DFT results

Within PET-OMAD-S (machine-learned potential), rhombohedral hafnium aluminum carbide (Hf5Al2C3) [R-3m] (ε_biax = +0.5% in the (0001) plane) is found to have a strain energy of 0.754 meV atom⁻¹ and an average in-plane stress (σxx + σyy)/2 (tensile > 0) of 1.541 GPa.